Simulation summary

compound & system & theory & remark & result \\
\hline
cyclo[C(O)CCH2CHCCCH2CH2]* → cyclo[CCCH2CH2CCCH2CH]* + O* on Ir(100) & - & r²SCAN+rVV10//rev-vdW-DF2 & the same calculation in rev-vdW-DF2 missed its lab check & forward activation barrier from the adsorbed reactant 1.46 eV \\
Ru(0001) surface step HCHO(a) → CH2(a) + O(a) (1.9 MeCp/nm² preadsorbed) & A = 1.59 nm² & RPBE//rev-vdW-DF2 & - & forward activation barrier from the adsorbed reactant 0.80 eV; reverse barrier referenced to the products adsorbed separately 1.73 eV \\